DFT results

DFT (PBEsol) predicts that the Co-Au compound CoAu5 (No. 123) has an incompressibility of 179 GPa. r2SCAN meta-GGA gives the Sr-Mg-In compound SrMg6In2 (No. 123) an incompressibility of 39 GPa. r2SCAN meta-GGA gives AgBS2 (No. 122) an incompressibility of 99 GPa. PET-MAD-S 1.6 (machine-learned potential) gives yttrium palladium telluride (Y5PdTe4) (No. 87) an incompressibility of 46 GPa. DFT (PBEsol) gives the Fe-Co-Pd-Ni compound Fe4CoPdNi2 (No. 107) an incompressibility of 210 GPa. DFT (PBEsol) gives lithium tantalum oxide (LiTaO2) (No. 194) an incompressibility of 173 GPa. DFT (PBEsol) gives calcium manganese ruthenium silicide (CaMnRuSi2) (No. 119) an incompressibility of 120 GPa. DFT (PBEsol) gives the Ta-Ni-Al compound TaNi2Al3 (No. 123) an incompressibility of 171 GPa. PET-OMat-S (machine-learned potential) gives ordered Cu2Zn0.5Hg0.5GeSe3Te (No. 38) an incompressibility of 54 GPa. PET-MAD-S 1.6 (machine-learned potential) predicts that ZrSc2Sn (P4/mmm) has an incompressibility of 74 GPa. DFT (PBEsol) predicts that lanthanum cobalt gold carbide (La2CoAuC) (No. 123) has an incompressibility of 104 GPa. EAM (force field) gives the Pt-Ni-Cu compound Pt4NiCu5 (No. 12) an incompressibility of 178 GPa. PET-MAD-S 1.6 (machine-learned potential) predicts that the Pt-Au-Zn compound Pt3AuZn2 (No. 123) has an incompressibility of 172 GPa. HISS gives cesium palladium selenide (Cs2PdSe2) (No. 55) an incompressibility of 29 GPa. DFT (PBEsol) gives Sc6Si2C (Fm-3m) an incompressibility of 90 GPa. MEAM (force field) predicts that the Pd-Ni compound Pd3Ni (No. 139) has an incompressibility of 191 GPa. DFT (PBEsol) predicts that lanthanum platinum phosphide (La3Pt3P2) (No. 63) has an incompressibility of 98 GPa. MACE-MPA-0 (machine-learned potential) gives the Sc-Pt-Sn compound ScPtSn (No. 186) an incompressibility of 90 GPa. MACE-MPA-0 (machine-learned potential) gives the Mn-Fe-Ni compound Mn2Fe5Ni7 (No. 123) an incompressibility of 148 GPa. PET-OMat-S (machine-learned potential) predicts that the Rh-Pt-Al compound RhPt8Al2 (No. 12) has an incompressibility of 218 GPa. MACE-MPA-0 (machine-learned potential) gives the Co-Ni-Ag compound Co2NiAg (No. 99) an incompressibility of 150 GPa. N12 predicts that barium strontium oxide (Ba2Sr2O3) (No. 35) has an incompressibility of 39 GPa. DFT (PBEsol) gives the Ba-Ca-Ga compound BaCaGa (No. 129) an incompressibility of 22 GPa. DFT (PBEsol) predicts that the Mg-Y-Cu compound MgYCu2 (No. 225) has an incompressibility of 78 GPa.